Simulation summary

Zr3Pt3Al2Ga in Amm2; LDA; density of states within about 0.2 eV of the Fermi energy 0.334 states/eV per atom